First-principles data

CCSD(T) with measured sublimation enthalpies run on the reaction 4 Zn(C2H5)2(g) + WOF4(g) → W(s) + 4 Zn(C2H5)F(g) + 7/2 C2H4(g) + CO(g) + 3 H2(g) finished: reaction enthalpy at 298 K = 3.87 eV
CCSD(T) with measured sublimation enthalpies run on reaction Rh(hfac)(CO)2(g) + 3 NH3(g) → Rh(s) + 3 HCN(g) + 4 CO(g) + 1/2 H2(g) + 6 HF(g), hfac: hexafluoroacetylacetonate finished: reaction enthalpy at 298 K = 3.17 eV
ωB97M-V with measured sublimation enthalpies and rev-vdW-DF2's formation energy of the solid run on reaction 5 Ti(CH3CH(CH3)O)4(g) + 3 SiH3CH3(g) → Ti5Si3(s) + 20 CH3C(CH3)O(g) + 3/2 C2H4(g) + 16 H2(g) (remark: this method missed its lab check) finished: reaction enthalpy at 298 K = 26.09 eV
ωB97M-V with measured sublimation enthalpies and rev-vdW-DF2's formation energy of the solid run on the reaction Ti(CH3CH(CH3)O)4(g) + 2 SiH3Cl(g) → TiSi2(s) + 4 CH3C(CH3)O(g) + 4 H2(g) + 2 HCl(g) (remark: this method missed its lab check) finished: reaction enthalpy at 298 K = 5.54 eV
ωB97M-V with measured sublimation enthalpies and rev-vdW-DF2's formation energy of the solid run on the reaction Ni(EtCp)2(g) + SiH3N(CH3)2(g) → NiSi(s) + 2 cyclo[C(CHCH3)CHCHCHCH](g) + CH3NCH2(g) + 3 H2(g) (remark: this method missed its lab check) finished: reaction enthalpy at 298 K = 1.82 eV
ωB97M-V with measured sublimation enthalpies and rev-vdW-DF2's formation energy of the solid run on reaction NbH3Cp2(g) + 2 SiH3N(CH3)2(g) → NbSi2(s) + 2 CpH(g) + 2 CH3NCH2(g) + 9/2 H2(g) (remark: this method missed its lab check) finished: reaction enthalpy at 298 K = 1.67 eV
CCSD(T) with measured sublimation enthalpies run on reaction Ru(tmm)(CO)3(g) + 11 H2O(g) → Ru(s) + 7 CO2(g) + 14 H2(g), tmm: trimethylenemethane finished: reaction enthalpy at 298 K = 3.52 eV
ωB97M(2) with measured sublimation enthalpies run on reaction Ir(C2H4)2(acac)(g) + 7 NH3(g) → Ir(s) + 7 HCN(g) + 2 CO(g) + 29/2 H2(g), acac: acetylacetonate (remark: the same calculation in ωB97M-V missed its lab check) finished: reaction enthalpy at 298 K = 14.10 eV
ωB97M-V with measured sublimation enthalpies run on reaction Ni(iPr-dad)2(g) + 12 H2O2(g) → Ni(s) + 12 CO2(g) + 4 HCN(g) + 26 H2(g), iPr-dad: 1,4-diisopropyl-1,4-diazabutadiene (remark: this method missed its lab check) finished: reaction enthalpy at 298 K = -25.39 eV
CCSD(T) with measured sublimation enthalpies and rev-vdW-DF2's formation energy of the solid run on reaction MoF5(g) + 27/4 SiH2I2(g) → MoSi2(s) + 1/4 SiF4(g) + 4 SiFI3(g) + 1/2 SiHI3(g) + 13/2 H2(g) finished: reaction enthalpy at 298 K = -9.19 eV
ωB97M(2) with measured sublimation enthalpies run on process that consumes Mo(CH2CHCHCH2)3(g) and 3 H2(g) and evolves 6 C2H4(g) per atom of solid molybdenum deposited (remark: the same calculation in ωB97M-V missed its lab check) finished: reaction enthalpy at 298 K = -0.09 eV
ωB97M-V with measured sublimation enthalpies run on reaction Cu(hfac)2(g) + N2H4(g) → Cu(s) + 2 Hhfac(g) + NHNH(g), Hhfac: hexafluoroacetylacetone (enol), hfac: hexafluoroacetylacetonate (remark: this method missed its lab check) finished: reaction enthalpy at 298 K = 0.50 eV